Pb3Sc2Cr2As2O5 [I4/mmm]
functional: PBEsol
enthalpy of formation: -1.5 eV per atom

Zr3TiSb2As2 [P-6m2]
functional: r2SCAN
enthalpy of formation: -1.1 eV per atom

Cu2Se3 [R-3m]
functional: LDA
remark: doubtful: it includes the strain energy of another functional's geometry
enthalpy of formation: -0.1 eV per atom

C8H8O2S2 [P-1]
functional: rVV10
enthalpy of formation: -0.2 eV per atom

carbon diselenide (CSe2) [P63/mmc]
functional: vdW-DF-C09
remark: doubtful: it includes the strain energy of another functional's geometry
enthalpy of formation: 1.5 eV per atom

Ag2CuAl9 [C2/m]
functional: PET-OMat-S (machine-learned potential)
enthalpy of formation: 0.0 eV per atom

BaTa7O9 [P4/mmm]
functional: PBEsol
enthalpy of formation: -2.4 eV per atom

Ni5Cu2Sn [I4/mmm]
functional: SevenNet-0 (machine-learned potential)
enthalpy of formation: 0.0 eV per atom

Ti2Ni6B [Fm-3m]
functional: BEEF-vdW
enthalpy of formation: -0.3 eV per atom

Mg5FeNi2O8 [P4/mmm]
functional: PBEsol
remark: not the ground state
enthalpy of formation: -2.0 eV per atom

Pt6HfGe4 [P-6m2]
functional: HSE06
enthalpy of formation: -0.6 eV per atom

V5CoSi2 [P-4m2]
functional: optB86b-vdW
enthalpy of formation: -0.5 eV per atom